Calculated properties

At the r²SCAN+rVV10 level, the reaction Bi (adatom) + As (top layer) → Bi (top layer) + As (adatom) (an adatom's exchange into the top layer) on clean GaAs(110) (1.35 nm² cell) (remark: not checked against measurements) shows a ΔrE of 0.84 eV.

At the rev-vdW-DF2 level, the reaction W((CH3)3CN)* + O* → W(CH3C(CH2)(CH3)N)* + OH* on W(110) (remark: this method puts whole depositions too far uphill; a bond is so stretched that an adsorbate may be little more than its pieces; a ligand is bound by another atom than usual) shows a reaction energy E_rxn, non-interacting separate adsorbates of 1.08 eV.

At the rev-vdW-DF2 level, the reaction NH3* + F* → NH2* + HF* on Rh(111) precovered with 6.0 N per nm² (1.01 nm² cell) (remark: not checked against measurements; the layer rearranges into a lower form than its reference; the layer has a lower arrangement that the search missed) shows a reaction energy E_rxn, non-interacting separate adsorbates of 0.50 eV.

According to HSE06-D3(BJ)//r²SCAN+rVV10, the reaction O-H* + Ru(tmm)(CO)3 → O-Ru(CO)3(tmm·H)* (Ru(tmm)(CO)3 = tricarbonyl(trimethylenemethane)ruthenium) at a full inhibitor layer of benzotriazole (bound by benzotriazole + OH* → C6H4N3* + H2O; 2.1 per nm²), less one molecule per cell, on amorphous SiO2 with 4.1 OH/nm² (1.45 nm² cell) (remark: not checked against measurements; one patch of a glass that a learned potential made; the reference layer relaxed to a lower form; the slab has a lower form) has a final-state energy with products adsorbed, relative to reactants at infinite separation of -0.70 eV.